First-principles data

IrNiGe₄ (space group P4/mmm, No. 123); r2SCAN meta-GGA; a: 4.106 Å; lattice parameter c: 5.763 Å; density: 9.251 g/cm^3; mean NN distance: 2.485 Å
trimagnesium dinitride (space group R-3c, No. 167), [0001] axis strained uniaxially by +1%; r2SCAN meta-GGA; minimum optical phonon frequency ω_min at the Γ point (imaginary modes negative): 230.6 cm⁻¹; average κL at 300 K: 16.65 W/(m K); κph(300 K) perpendicular to the c axis: 16.16 W/(m K); c-axis phonon thermal conductivity κph at T = 300 K: 17.63 W/(m K); Tr(κL)/3 at 300 K with zero isotopic mass variance: 17.45 W/(m K)
NaLiTa₂S₄ (space group P-3m1, No. 164), (0001) in-plane biaxial strain of -1.5%, no out-of-plane cell relaxation; HSE06 hybrid DFT; minimum optical phonon frequency ω_min at the Γ point (imaginary modes negative): 47.19 cm⁻¹
LaZnAl₂Si (space group Fmm2, No. 42); DFT (PBEsol); atomic volume: 18.9 Å^3/atom